{"formula": "6R-lead(II) iodide", "xc": "r2SCAN+rVV10", "effective mass of electrons [m₀]": 0.36}